Computed values

Q: What does LC-ωPBE-D3(BJ)/SMD//B3LYP-D4 give for the aqueous cleavage of the Si-N bond of Si(NH2)2F-NHSiH3 (a cluster model of silicon nitride) by water (helped by acetic acid) (3 extra explicit H2O, [etchant] = 1 M, associative pathway) (remark: this method missed its lab check)?
A: The ΔG(isolated reactants → Si–N cleavage TS4) at 25 °C is -11.0 kJ mol⁻¹ and the product-complex free energy at 25 °C, referenced to the free reactants is -83.8 kJ mol⁻¹.

Q: What does r2SCAN-D4//ωB97X-D3(BJ) give for the gas-phase dissociative electron attachment e⁻ + HfCl3(NHMe) → HfCl2(NHMe)⁻ + Cl (remark: not checked against measurements)?
A: The thermodynamic threshold energy at 0 K is 4.61 eV.

Task: estimate the DFT-LDA result for rutile TiO2 with 1 Ti replaced by Sb and 1 O by N in a supercell of 8 formula units (most stable configuration found, fully relaxed cell, orthorhombic Imm2, parent rutile axes with a ≤ b) (remark: not checked against measurements; functionals disagree on how polar it is; undoped rutile TiO2 comes out much too soft; includes local shifts around the defects).
Answer: mean polar off-centring of titanium along the a axis 0.001 Å, mean polar displacement Δ_Ti along b 0.001 Å, mean polar displacement Δ_Ti along c 0.000 Å and ionic dipole moment per unit volume from formal charges 0.3 μC/cm²

Task: estimate the a collision-limit estimate on ωB97M(2)//PBE0-D3(BJ) result for the gas-phase reaction GeCl3(OSiH3) → GeCl2(OSiH3) + Cl (remark: not checked against measurements).
Answer: upper limit of log10 k∞ (k∞ in s⁻¹) at 200 °C -25.4, upper limit of log10 k∞ (k∞ in s⁻¹) at 300 °C -18.1 and upper limit of log10 k∞ (k∞ in s⁻¹) at 400 °C -12.9

Task: estimate the r²SCAN result for orthorhombic LaPtSi2 (#63) (crystal structure from r2SCAN, cell edges c, a, b in order of increasing length).
Answer: ballistic conductance per unit area across the (001) plane 0.496 ×10¹⁵ S/m², ballistic conductance per unit area across the (100) plane 0.472 ×10¹⁵ S/m², ballistic conductance per unit area across the (010) plane 0.302 ×10¹⁵ S/m², ballistic conductance per unit area across the (110) plane 0.467 ×10¹⁵ S/m², ballistic conductance per unit area across the (101) plane 0.478 ×10¹⁵ S/m² and ballistic conductance per unit area across the (011) plane 0.492 ×10¹⁵ S/m²

Task: estimate the r²SCAN result for an O atom (bonded to 1 In, 1 Ga and 1 Zn; 3.10 Å from the defect) at an O vacancy holding one H (charge -1; as H on metal; the missing O was bonded to 3 In and 1 Zn; nearest metals Zn at 1.9 Å, In at 2.2 Å, In at 2.2 Å, In at 2.8 Å and Zn at 3.5 Å) in a-InGaZnO (In:Ga:Zn = 2:1:1) (remark: such values missed their lab check; a learned potential made the glass; it may ionize in a larger cell; metals trap two of the electrons, and in HSE06 such forms are almost never as stable as charge +1).
Answer: electric quadrupole coupling constant C_Q of the O-17 nucleus 6.09 MHz and quadrupolar asymmetry parameter ηQ 0.12

Task: estimate the ωB97M-V//r2SCAN+rVV10 result for the reaction [C2H2N3]* + Hf(NMe2)4 → NMe2* + [C2H2N3]Hf(NMe2)3* (Hf(NMe2)4 = tetrakis(dimethylamido)hafnium) at a full inhibitor layer of 1,2,4-triazole (bound by triazole + OH* → C2H2N3* + H2O; 4.2 per nm²), less one molecule per cell, on amorphous HfO2 with 6.7 OH per nm² (1.19 nm² cell) (remark: not checked against measurements; from a constrained structure, not a true saddle; one patch of a glass that a learned potential made).
Answer: transition-state energy relative to the separated reactants -0.11 eV and Ea from the adsorbed state 1.23 eV

Q: What does r2SCAN+rVV10 give for Ba-substituted rocksalt MgO (2 Ba_Mg per 16-f.u. cell) (one quasi-random cell, stress-free, space group Fmm2) (remark: not checked against measurements; the rock-salt cell is partly reconstructed)?
A: The ECoN(Mg) is 4.9, the maximum magnesium offset with respect to its site in the ideal structure is 0.56 Å and the maximum oxygen offset with respect to its site in the ideal structure is 0.59 Å.